Simulation summary

La2FeSn4 (space group Amm2); r²SCAN; magnetic moment 0.00 μB per atom